DFT results

Calculations on CoSn8 [P-62m] with r²SCAN yield a states at the Fermi level of 0.53 per eV per atom.